Calculated properties

| Compound | Symmetry | Functional | L* (CIELAB colour) | CIELAB red-green coordinate a* | Colour coordinate b* | C* (CIELAB color) |
|---|---|---|---|---|---|---|
| Sc6Ge2SiS3 | C2/m | r2SCAN meta-GGA | 72 | -2 | 5 | 6 |
| NdMo6S8 | R-3 | r2SCAN meta-GGA | 72 | -1 | 2 | 3 |